orthorhombic GeSi₆C in Amm2, no. 38
functional: LDA
heat of formation: 0.23 eV per atom